{"compound": "monoclinic HfO2", "space_group": "P21/c", "system": "P on O's site, on the 4e site with 3 Hf + 1 O neighbours at a mean 2.19 Å", "method": "r2SCAN", "nearest-neighbour P–O distance, charge state +7 [Å]": 1.52, "off-center displacement of P (charge state +7) [Å]": 2.51}
{"compound": "non-polar orthorhombic (Pbcn) HfO2 with Sc on 6.25% of the cation sites and compensating vacancies on 1.56% of the O sites", "system": "clamped to the polar phase's (001) plane at -1% biaxial strain, in its own lowest orientation, one quasi-random Hf30Sc2O63 cell", "method": "HSE06 on r²SCAN+rVV10 geometries", "remark": "not checked against measurements", "top of the occupied states relative to that of the polar orthorhombic Pca2_1 film, anion-aligned [eV]": -0.41, "CBM relative to the polar Pca21 film's CBM, anion-aligned [eV]": -0.02}
{"compound": "Rh(acac)(cod) adsorbed on Rh(111) precovered with 4.5 C2H5 per nm²", "system": "1.57 nm² cell, acac: acetylacetonate, cod: 1,5-cyclooctadiene", "method": "rev-vdW-DF2", "net Bader charge of the adsorbate [e]": 0.01, "adsorbate-induced work function change [eV]": -0.16, "wavenumber of the stiffest harmonic adsorbate mode [1/cm]": 3101}
{"compound": "HCOO adsorbed on Mo(110) with a precoverage of 2.9 (CH3)3CN nm⁻²", "system": "surface cell area 1.75 nm²", "method": "r²SCAN+rVV10//rev-vdW-DF2", "remark": "the same calculation in rev-vdW-DF2 missed its lab check on clean surfaces; the clean surface's cell may differ in width", "ΔΔE_ads vs. clean surface (positive = weaker binding) [eV]": 0.15}